With r2SCAN+D3(BJ), we obtain for a freestanding sheet of Hf3SnS8 (P2/m, No. 10) (1-layer-thick film) an ionization energy of 6.8 eV.
With r2SCAN meta-GGA, we obtain for a (11-20) slab of ordered Cd0.4Zn0.6S0.4Se0.6 (R3m, No. 160) (4.0 Å thin film) an ionization energy of 6.1 eV.
Calculations on a freestanding sheet of Ta3TeI7 (P6_3mc, No. 186) (1-layer-thick film) with r2SCAN+D3(BJ) (remark: doubtful) yield an ionization energy of 5.4 eV.
With PBEsol+D4, we obtain for a freestanding sheet of AuInTe2 (Pccm, No. 49) (2 layers thick) an ionization energy of 5.1 eV.
Calculations on a (110) slab of ordered CdS0.5Se0.5 (I4_1/amd, No. 141) (3.9 Å thin film) with DFT (PBEsol) yield an ionization energy of 5.3 eV.
Calculations on a (100) slab of ordered BaS0.2Se0.8 (Immm, No. 71) (9.2 Å thin film) with HISS yield an ionization energy of 4.7 eV.
Calculations on a (010) slab of Cs2SnHg2Te4 (C2/m, No. 12) (7.0 Å thin film) with r2SCAN meta-GGA yield an ionization energy of 3.8 eV.
Calculations on the (100) surface of MgH2OCl2 (Pnma) (4.4 Å film) with N12-SX yield an ionization energy of 8.1 eV.
With DFT-LDA, we obtain for a (100) slab of MgTl2SiTe4 (I-42m, No. 121) (16.7 Å thin film) an ionization energy of 5.6 eV.
With HSE06+D3(BJ), we obtain for a sheet of TiCl3 (C2/c) (2 layers) (remark: doubtful: this k-mesh is coarse for a metal) an ionization energy of 6.9 eV.
With SCAN+rVV10, we obtain for a (010) slab of IrSb2 (P2_1/c, No. 14) (13.1 Å thin film) an ionization energy of 4.8 eV.
Calculations on a freestanding sheet of ditin trioxide (R-3, No. 148) (2 layers thick) with HSE06 hybrid DFT yield an ionization energy of 5.8 eV.
With DFT-LDA, we obtain for a (010) slab of Mg2CdTe3 (Cc, No. 9) (13.7 Å thin film) an ionization energy of 5.9 eV.
Calculations on a freestanding sheet of ordered Zr0.5Ti0.5S2 (P2/m, No. 10) (1-layer-thick film) with HSE06+D3 yield an ionization energy of 6.7 eV.
With r2SCAN meta-GGA, we obtain for a (001)-oriented film of permanganate of potash (about 11 Å thick, with sulfur in place of the outermost oxygen) an ionization energy of 6.5 eV.
Calculations on a freestanding sheet of ordered Sn0.5Ge0.5Se0.625Te0.375 (Pm, No. 6) (2 layers thick) with MS1 (remark: doubtful) yield an ionization energy of 4.2 eV.